We ran scalar-relativistic r2SCAN on an isolated pair of neutral Fe and Rb atoms (lowest electronic state found) and found that its highest occupied orbital energy (1.2 Å apart) is -4.53 eV, its highest occupied orbital energy (1.3 Å apart) is -4.05 eV, its highest occupied orbital energy (1.4 Å apart) is -3.67 eV, its highest occupied orbital energy (1.5 Å apart) is -3.24 eV, its highest occupied orbital energy (1.6 Å apart) is -2.92 eV and its highest occupied orbital energy (1.8 Å apart) is -3.38 eV.

We ran scalar-relativistic r2SCAN on an isolated neutral Na–Mo atom pair (lowest-energy electronic state found) and found that its highest occupied orbital energy (0.2 Å apart) is -3.93 eV, its highest occupied orbital energy (0.25 Å apart) is -3.09 eV, its highest occupied orbital energy (0.3 Å apart) is -2.13 eV, its highest occupied orbital energy (0.35 Å apart) is -2.28 eV, its highest occupied orbital energy (0.4 Å apart) is -3.62 eV and its highest occupied orbital energy (0.45 Å apart) is -3.87 eV.